DFT results

| Crystal | Symmetry | Theory | Result |
|---|---|---|---|
| Ca3Ir2B | C2/c | r2SCAN | field gradient Vzz (B) -2.57 ×10²¹ V/m²; field gradient's asymmetry (B) 0.04; quadrupole coupling size (B) 2.52 MHz; highest NQR line (B) 1.26 MHz |
| Fe2O(CO3)2 | C2/c | r2SCAN+U+rVV10 | mean electron effective mass 20.00 electron masses |
| K2Os3O5Cl7 | C2/c | r2SCAN | mean Bader charge (K) 0.88 e; mean Bader charge (Os) 2.13 e; mean Bader charge (O) -0.88 e; mean Bader charge (Cl) -0.54 e |
| vanadium(III) metaphosphate | P2_12_12_1 | r2SCAN+U | electron mass (along c) 16 m_e; electron mass (along b) 22 m_e; electron mass (along a) 48 m_e |
| C18H20CoN4O6 | P-1 | r2SCAN+rVV10 | electron mass (at 8° from a) 36 m_e |
| Na2BaCuF8 | P-1 | r2SCAN shifted to the HSE06 gap | onset of direct absorption at 1 per μm 3.57 eV; calculated onset above band gap 0.01 eV; onset of direct absorption at 10 per μm 4.57 eV; direct absorption at 589 nm 0.00 per μm; efficiency of an ideal solar cell 0.5 μm thick by direct absorption 0.5 % |
| RbBeH3 | P2_1/c | r2SCAN | hole mass (along c) 0.82 m_e; hole mass (along b) 1.6 m_e; hole mass (normal to the bc plane) 3.2 m_e |
| CrFeRu2 | P4/mmm | r2SCAN | interband ε2 (3 eV) 25; interband ε2 (5 eV) 7.2 |
| TaIr3Al2 | P4/mmm | r2SCAN | elastic constant (C11) 489 GPa; elastic constant (C12) 144 GPa; elastic constant (C13) 182 GPa; elastic constant (C33) 435 GPa; elastic constant (C44) 161 GPa; elastic constant (C66) 126 GPa |
| ZnSb | P-1 | r2SCAN+rVV10 | nearest neighbours (Zn–Sb) 2.62 Å |
| CsNa2Ge17 | Fd-3m | r2SCAN | interband ε2 (3 eV) 16; interband ε2 (5 eV) 14 |
| SrPtZn2 | Pnma | r2SCAN | states at the Fermi level 0.35 per eV per atom |